Calculated properties

HISS run on Ca1 Rh1 Si1(100) slab in P4/nmm, #129, 8.2 Å film finished: density of states within about 0.2 eV of the Fermi level = 0.300 states/eV per atom